Calculated properties

When a Sn atom occupying a Ta lattice site (Sn_Ta) (site 2 of 3) in tetragonal Ta₅Rh (P4/mmm) (substitution level 1/20) is calculated with AM05 (remark: doubtful: it includes the strain energy of another functional's geometry), the substitution energy is -0.15 eV. When CaBe2Ge2-type CeNi₂As₂ is calculated with HSE06 (remark: doubtful: it includes the strain energy of another functional's geometry), the formation energy is -0.94 eV/atom. We ran HSE06 on monoclinic ordered Ag₂HgSi₀.₅Ge₀.₅S₄ (Pm) and found that its calculated band gap is 1.60 eV. When a (001)-oriented surface of rock-salt CrN (6.1 Å thick) is calculated with PBEsol+SOC (remark: not the ground state), the magnetic moment is 1.29 μB/atom. We ran r2SCAN on a neutral Ba vacancy (V_Ba) (site 1 of 2) in trigonal Ba₃FeSn₂O₉ (P3̄m1) (30 atoms per supercell, pure elements as reference) and found that its formation energy is 9.51 eV. When a neutral S vacancy (V_S) in a sheet of AlSCl (36-atom simulation cell) is calculated with LDA (remark: doubtful), the electron affinity is 5.14 eV. We ran HSE06 on a neutral O vacancy (V_O) in monoclinic HCuOF (P2₁/c) (32 atoms per supercell, pure elements as reference) and found that its formation energy is 4.00 eV. We ran r²SCAN+D3(BJ)-ATM on a (010)-oriented surface of monoclinic In₂B₂PAs₃ (Cm) (9.3 Å thick) and found that its electron affinity is 3.95 eV. We ran MGGAC on trigonal Li₃PrSb₂ (P3̄m1) and found that its calculated band gap is 0.00 eV. When the (010) surface of GaNbO4 (Pnc2) (4.7 Å film) is calculated with PBEsol, the ionization potential is 8.67 eV. We ran PBEsol on a (111)-oriented surface of vacancy-ordered double perovskite Rb₂PdI₆ (6.4 Å thick) and found that its electron affinity is 5.07 eV. We ran rVV10 on a Sb atom occupying a Mo lattice site (Sb_Mo) in trigonal MoVSe₂Te₂ (P3m1) (substitution level 1/4) and found that its substitution energy is 3.33 eV.